rVV10 predicts that Bi2Sb2SSeTe4 [Cm] (-1% uniaxial strain along [001]) has a cell volume per atom of 32.3 A^3/atom.
PET-MAD-S 1.6 (machine-learned potential) predicts that Hf4PtZn [P4/mmm] has a lowest zone-center optical phonon frequency (negative if imaginary) of 60.87 cm⁻¹.